Task: estimate the DFT (PBEsol) result for orthorhombic ordered MnS₀.₅Te₀.₅ (No. 26).
Answer: magnetic moment 2.43 μB/atom

Task: estimate the HSE06 hybrid DFT result for monoclinic CoCaS₂O₈ (No. 12) (under uniaxial strain of +0.5% in the [100] direction).
Answer: unit-cell parameter a 8.126 Å, lattice parameter b 5.223 Å, c-axis lattice parameter 7.112 Å, density 3.205 g/cm^3, mean nearest-neighbour distance 1.582 Å and min. O–1NN distance 1.446 Å